DFT results

r2SCAN+rVV10 gives tetragonal ZrV$_5$Cr$_2$ in #139 a volume of 13.6 Å³/atom.

WC gives monoclinic silica (SiO$_2$) in #9 ([010]–[001] shear strain: +3%) (remark: doubtful) a hole mass (harmonic mean over directions) of 2.946 m_e.